DFT results

When Na2BaBr4 (sodium barium bromide) (space group #63) is calculated with r2SCAN+rVV10, the hole mass (along c) is 1.6 m_e, the hole mass (along b) is 2.7 m_e and the hole mass (along a) is 4.2 m_e.
We ran r2SCAN+rVV10 on Cs2KZrCl6 (space group Fm-3m) and found that its electrons per atom (filled shells, Cl 3p) is 5.6 and its band centre from the valence band top (filled shells, Cl 3p) is -5.18 eV.
When intermetallic Pd2MnIn (space group #47) is calculated with DFT-r2SCAN, the calculated band gap is 0.00 eV.
We ran r2SCAN+rVV10 on KPtPaSe3 (potassium platinum protactinium selenide) (space group #63) and found that its hole mass (along a) is 0.57 m_e and its hole mass (along c) is 3.1 m_e.
When Na3InCl6 (sodium indium chloride) (space group #163) is calculated with r2SCAN+rVV10, the quadrupole coupling size (Cl) is 20.4 MHz and the highest NQR line (Cl) is 10.3 MHz.
We ran DFT-r2SCAN on intermetallic Fe5Pd6Cu (space group #71) and found that its electrons per atom (filled shells, Fe 3d) is 6.5, its band centre from the Fermi level (filled shells, Fe 3d) is -3.43 eV, its electrons per atom (filled shells, Pd 4d) is 9.3, its band centre from the Fermi level (filled shells, Pd 4d) is -3.50 eV, its electrons per atom (filled shells, Cu 3d) is 9.8 and its band centre from the Fermi level (filled shells, Cu 3d) is -2.59 eV.
We ran DFT-r2SCAN on intermetallic NbV6W (space group #38) and found that its states at the Fermi level is 1.27 per eV per atom.
We ran DFT-r2SCAN on intermetallic BaAlSn (space group #187) and found that its bulk modulus is 41 GPa.